Computed values

Q: What does PBEsol ΔSCF on r2SCAN+rVV10 geometries give for a surface Ti atom (bonded to 5 Si, and to Br of the adsorbate; 0.1 Å above the adsorbate-free surface's top heavy atom) beside adsorbed atomic Br on clean C54 TiSi2(001) surface (surface coverage 0.64 nm⁻²) (remark: its lab check passed, but had no case like this; the thin slab distorts; the surface is metastable, as it has a lower form; includes a rearrangement of the slab; a bond of the surface opens)?
A: The Ti 2p3/2 relative binding energy (substrate line set to zero) is 0.76 eV.

Q: What does PBEsol ΔSCF on r2SCAN+rVV10 geometries give for a surface Ti atom (bonded to H and 5 N; level with the adsorbate-free surface's top heavy atom) beside the adsorbed product of the step NH3 → NH2* + H* (NH3 dissociates at a bond to H) on bare (100) face of TiN (surface coverage 0.86 nm⁻²) (remark: its lab check passed, but had no case like this; the program warned about the relaxation's electronic state; the product may have lower forms)?
A: The Ti 2p3/2 relative binding energy (substrate line set to zero) is 0.10 eV.

Q: What does HSE06 ΔSCF on r2SCAN+rVV10 geometries give for a surface Ti atom (bonded to 5 O, and to F of the adsorbate; 0.7 Å below the adsorbate-free surface's top heavy atom) beside intact adsorbed XeF2 on bare anatase TiO2(101) (coverage 0.86 per nm²) (remark: its lab check passed, but had no case like this; at best metastable, as a reacted form is lower; less sure for a transition metal in a compound)?
A: The Ti 2p3/2 relative binding energy (substrate line set to zero) is 0.03 eV.

Task: estimate the PBEsol ΔSCF on r2SCAN+rVV10 geometries result for a Ti atom (in Br2Ti; bonded to 2 Br, and to 2 O of the surface) of the adsorbed product of the step O-H* + O-TiBr3* → (O)2TiBr2* + HBr (earlier: TiBr4 binds at O-H and loses Br as HBr) on a-SiO2 functionalized with OH at 4.1 groups/nm² (surface coverage 0.69 nm⁻²) (remark: not checked against measurements; one small patch, and a learned potential made the glass; the surface is metastable, as it has a lower form; the product may have lower forms; less sure for a transition metal in a compound).
Answer: Ti 2p3/2 binding energy shift relative to Ti bonded to 4 Br in gas-phase TiBr4 -0.44 eV

Q: What does RPBE ΔSCF on r2SCAN+rVV10 geometries give for a Ti atom (in ClTi; bonded to Cl, and to 4 W of the surface) of the adsorbed product of the step TiCl2* → TiCl* + Cl* (earlier: TiCl4 dissociates at its bond to Cl, then the fragment gives Cl to the face) on uncovered (110) face of tungsten (surface coverage 0.88 nm⁻²) (remark: not checked against measurements; the product may have lower forms; less sure for a transition metal in a compound)?
A: The EB(Ti 2p3/2) + Φ(adsorbate-free surface) − EB(Ti 2p3/2 of Ti bonded to 4 Cl in gas-phase TiCl4) is -6.04 eV.

Q: What does PBEsol ΔSCF on r2SCAN+rVV10 geometries give for a Ti atom (bonded to 4 N, and to 2 O of the surface) of intact adsorbed Ti(NMe2)4 on bare monoclinic ZrO2(-111) (coverage 0.75 per nm²) (remark: not checked against measurements; less sure for a transition metal in a compound)?
A: The core-level Ti 2p3/2 binding-energy shift (relative to Ti bonded to 4 N in gaseous Ti(NMe2)4) is 0.83 eV.

Task: estimate the HSE06 ΔSCF on r2SCAN+rVV10 geometries result for a Ti atom (in C6H14O2Ti; bonded to 2 O, and to 3 O of the surface) of the adsorbed product of the step O-H* + O-Ti(OiPr)3* → (O)2Ti(OiPr)2* + iPrOH (earlier: Ti(OiPr)4 binds at O-H and loses OiPr as iPrOH) on hydroxylated (-111) surface of monoclinic HfO2 with 2.3 terminal and 2.3 bridging OH groups per nm² (surface coverage 0.76 nm⁻²) (remark: not checked against measurements; the product may have lower forms; less sure for a transition metal in a compound).
Answer: core-level Ti 2p3/2 binding-energy shift (relative to Ti bonded to 4 O in gaseous Ti(OiPr)4) -0.12 eV